According to AM05, Cu-site Sn (Sn_{Cu}) in chalcopyrite CuBSe2 [I-42d, tetragonal] (substitution level 1/8) (remark: doubtful: it includes the strain energy of another functional's geometry) has a ΔE_sub of 3.1 eV.
At the r2SCAN+D3(BJ) level, an ultrathin sheet of InGa3Se3S [Pm, monoclinic] (1-layer) (remark: doubtful) shows a valence band maximum below the vacuum level of 6.2 eV.
According to DFT (r2SCAN), Ge-site Sb (Sb_{Ge}) (site 2 of 4) in SnSi2Ge3 [P-4m2, tetragonal] (substitution level 1/12) has a ΔE_sub of 1.0 eV.
At the hybrid DFT (HSE06) level, Ba6Ni2SiO7 [P1, triclinic] (middle dopant pair) (remark: doubtful: the reference from which the result counts may be unsound) shows a defect–defect interaction energy (negative if attractive) of -2.684 eV.
At the HISS level, neutral In on the Ga site (In_{Ga}) in In2Ga2S3Se3 [C2, monoclinic] (30-atom supercell) shows a computed largest energy gap near the Fermi level of 1.016 eV and a computed HOMO-LUMO energy gap ΔEHL of 1.016 eV.
According to TM, Pd6AuSn12 [R-3] (remark: doubtful) has a DOS within ~0.4 eV of EF of 0.485 states/eV per atom.
At the DFT (r2SCAN) level, MgGa2Se2Te2 [P1] shows a formation energy of -0.8 eV/atom.
At the mBEEF level, the (100) surface plane of Rh2Cu5 [C2/c, monoclinic] (film thickness 11.4 Å) shows a DOS within ~0.2 eV of EF of 0.972 states/eV per atom.
At the DFT-PBEsol level, the (100) surface plane of WMo [P4/nmm, tetragonal] (film thickness 4.4 Å) (remark: doubtful) shows a DOS within ~0.2 eV of EF of 0.930 states/eV per atom.
According to PBE0, Cd2SnSiO6 [R3, rhombohedral] has a computed largest energy gap near the Fermi level of 4.079 eV and a computed HOMO-LUMO energy gap ΔEHL of 4.079 eV.
According to rVV10, a neutral Mo-on-S antisite (site 3 of 5) in Mo3S5Se [P3m1] (36-atom cell) has a computed HOMO-LUMO energy gap ΔEHL of 0.000 eV.
At the DFT-PBEsol level, SrZn2Al5 [Immm, orthorhombic] (remark: without LO-TO splitting) shows a top zone-centre optical mode of 363 cm^-1.
According to DFT (r2SCAN), the (10-10) surface of Ni3Sn [P63/mmc] (9.1 Å film) has a surface energy γ of 1.5 J/m^2.
According to DFT-PBEsol, the (100) surface plane of Ti3SnC [P4/mbm, tetragonal] (film thickness 5.9 Å) has a DOS within ~0.2 eV of EF of 1.293 states/eV per atom.
At the HSE12s level, Hf3Zr2C3N2 [P1, triclinic] shows a DOS within ~0.4 eV of EF of 0.183 states/eV per atom.
According to WC, Fe2Al3Si [Fd-3m, cubic] has a DOS within ~0.4 eV of EF of 0.589 states/eV per atom.
According to DFT-PBEsol, Pb10Mg2Te5Se6S [I4mm, tetragonal] has a formation energy of -0.5 eV/atom.
At the DFT (LDA) level, the (100) surface plane of Y2Pd2Au [P4/mbm, tetragonal] (film thickness 14.8 Å) shows a DOS within ~0.2 eV of EF of 0.634 states/eV per atom.
At the DFT (r2SCAN) level, the (110) surface plane of CoPtCu [P4mm, tetragonal] (film thickness 7.6 Å) shows a work function of 4.9 eV.
According to vdW-DF2, neutral Ga on the Zn site (Ga_{Zn}) in Mg3ZnGa4 [P-1, triclinic] (32-atom supercell) has a DOS within ~0.4 eV of EF of 0.368 states/eV per atom.
According to r2SCAN+SOC, Ta-site Hf (Hf_{Ta}) in TaCu3Zn2 [P4/mmm, tetragonal] (substitution level 1/4) has a DOS within ~0.4 eV of EF of 0.425 states/eV per atom.
At the DFT-PBEsol level, the (110) surface plane of wolframite-type MgMoO4 (film thickness 3.6 Å) shows a surface energy γ of 0.6 J/m^2.
According to AM05, neutral interstitial Y (Y_{i}) in BaY2O4 [Fd-3m, cubic] (28-atom supercell) (remark: doubtful: the moment doesn't fit the electron count, so bands are partly filled on this k-mesh) has a net spin magnetic moment per cell of 0.876 μ_B and a maximum local spin moment of 0.135 μ_B.
At the hybrid DFT (HSE06) level, neutral Al on the Ti site (Al_{Ti}) in TiCu2Al [P2/m, monoclinic] (36 atoms per supercell, pure elements as reference) (remark: doubtful: it includes the strain energy of another functional's geometry) shows a ΔEf of -0.9 eV.
According to PBEsol+U, Ca-site Ni (Ni_{Ca}) in K2NiF4-type Ca2SiO4 (Ni doping level: 25%) has a net spin magnetic moment per cell of 2 μ_B and a maximum local spin moment of 1.703 μ_B.
At the r2SCAN+rVV10+SOC level, the (10-10) surface of YPt2Sn [P63/mmc] (11.7 Å film) (remark: doubtful: it includes the strain energy of another functional's geometry) shows a surface energy γ of 2.0 J/m^2.
At the DFT-PBEsol level, In2TeS [Pmn2_1, orthorhombic] shows a mean Te–neighbor distance (3 nearest neighbors) of 2.854 angstrom.
At the DFT (LDA) level, Pd5Cu2Sb [Fmmm] shows a DOS within ~0.4 eV of EF of 0.537 states/eV per atom.
According to DFT (r2SCAN), HfZr2TiS4O4 [C2, monoclinic] has a volume of 18 Å^3/atom.
At the evGW0@PBEsol level, SrS3 [P-42_1m, tetragonal] shows a computed energy band gap of 2.9 eV.
According to DFT-PBEsol, Y-site La (La_{Y}) (3-fold site) in Y5Ir2Ga [Fmmm, orthorhombic] (substitution level 1/20) has a DOS within ~0.4 eV of EF of 0.932 states/eV per atom.
At the SG4 level, the (010) surface of CsGeTaS5 [P-1] (13.2 Å film) (remark: doubtful: it includes the strain energy of another functional's geometry) shows a surface energy γ of 0.2 J/m^2.